DFT results

CoCuGa2 in Pmn21, no. 31
functional: r2SCAN meta-GGA
N(E) within ~0.2 eV of EF: 0.463 states/eV per atom